First-principles data

MgAlBO4 (space group Pnma) by r2SCAN+rVV10 => formation energy from the elements -3.08 eV/atom
MgZrN2 (space group I41/amd), neutral N vacancy by r²SCAN => total magnetic moment difference (cell with one vacancy minus perfect cell) 0.00 Bohr magnetons
BaYbO2 (space group R-3m) by LDA => crystallographic density Dx 9.07 g/cm3, energy relative to competing phases 20 meV atom⁻¹, Fermi-level density of states 1.10 per eV per atom
CdIn2SiP4 (space group Pmn21) by HSE06 => formation energy from the elements -0.30 eV/atom
Ti3Ir2AlO (space group Fd-3m) by GGA-PBEsol => K0 231 GPa
MgZn3As4 (space group P2_1) by r2SCAN+rVV10 => K0 69 GPa
RhPd3Bi8 (space group R-3) by r2SCAN+rVV10 => magnetic moment 0.00 μB/atom
Ce2Mo3O12 (space group P-421m) by r²SCAN => mean atomic volume 18.5 Å3/atom
Tl3VO4 (space group Imm2) by r2SCAN+rVV10 => crystallographic density Dx 7.99 g/cm3, energy relative to competing phases -32 meV atom⁻¹, crystal binding energy relative to isolated atoms 4.59 eV/atom
Pd9Au2Hg2InSb2 (space group Cmmm) by r²SCAN => theoretical energy band gap 0.00 eV
Sc3Ta2S10 (space group P-1) by r2SCAN+D4 => mean atomic volume 21.6 Å3/atom
Sr3Cu3Mn2O4S3 (space group P2), element: Cu, temperature: 600, vacancies: 0 by PET-OMat corrected by r2SCAN, by classical dynamics => base-10 logarithm of the tracer self-diffusion coefficient of copper at 600 K with no defects introduced (value or upper bound) -5.15 log₁₀ of cm²/s
BiAsO3 (space group P2_12_12_1), (0 1 1) facet by r²SCAN => ionisation energy 5.67 eV
pyrochlore Y2Ti2O7 (space group Fd-3m) by HSE06 => formation energy from the elements -3.50 eV/atom [measured: formation enthalpy = -3.65 eV/atom (298 K)]
BiZr31O64 (space group Amm2) by r²SCAN => energy relative to competing phases 33 meV atom⁻¹
In2SiF6 (space group C2/m) by r²SCAN => theoretical minimum direct band gap 4.08 eV
La3In2Se5 (space group Cmmm) by rev-vdW-DF2 => mean atomic volume 28.8 Å3/atom
BaFe2(P2O7)2 (space group P-1) by HSE06 (on a learned potential's structures, which DFT didn't relax again where its forces were small, with any size correction from that potential's own relaxations, and in HSE06's lattice) => hydrogen interstitial migration energy along the most favorable pathway (HSE06) 0.51 eV
Lu2SeS2 (space group P3_121) by r2SCAN+rVV10 => theoretical energy band gap 2.52 eV
Rb2GdLuO4 (space group P2/m), (1 0 -1) facet by r2SCAN+rVV10 => E_surf 0.73 J m⁻²
CaNi8Zn11Ge4 (space group Imm2) by r2SCAN+rVV10 => crystallographic density Dx 7.87 g/cm3, energy relative to competing phases 78 meV atom⁻¹, crystal binding energy relative to isolated atoms 3.40 eV/atom, Fermi-level density of states 0.31 per eV per atom
HoScOs4 (space group P6_3mc), (20-23) facet by r²SCAN => E_surf 2.54 J m⁻²
Sr19In2Sn19O40 (space group C2) by HSE06+D3 => mean atomic volume 19.7 Å3/atom
La10Cu7O22 (space group Cmmm), (0 1 0) facet by r2SCAN+U+rVV10 => ionisation energy 5.78 eV
CsSc25Hf5Se32S16 (space group P2/m) by r2SCAN+rVV10 => formation energy from the elements -1.93 eV/atom
Ni8CoGe7Te8O48 (space group P312) by r2SCAN+U => crystallographic density Dx 6.18 g/cm3, energy relative to competing phases 23 meV atom⁻¹
PmI3 (space group P6_3/mmc) by HSE06 (remark: 4f levels left out) => theoretical energy band gap 2.68 eV
PbTeO3 (space group P4_1) by HSE06 => theoretical energy band gap 3.83 eV
Sr6Hf4Ti5O24 (space group Cm), (1 1 0) facet by r²SCAN => E_surf 1.17 J m⁻²
beta-PbO (space group Pbcm), (0 0 1) facet, atoms: as cut, against: water by band alignment in G0W0 (on r2SCAN's bands) => G₀W₀ ionisation potential (IP) 6.04 eV, electron affinity from one-shot GW 2.93 eV, CBM energy above the H⁺/H₂ redox level at pH 7 (G₀W₀) 1.10 eV, G0W0 driving force for oxygen evolution at pH 7 0.78 eV, lower of the HER and OER driving forces at pH 7 (G0W0) 0.78 eV
Pb3HgRu4O14 (space group R-3m), (11-20) facet by r²SCAN => E_surf 0.90 J m⁻²
OsSiTe (space group Pmn2_1), (0 1 1) facet by r2SCAN+rVV10 (remark: may be polar) => E_surf 1.47 J m⁻²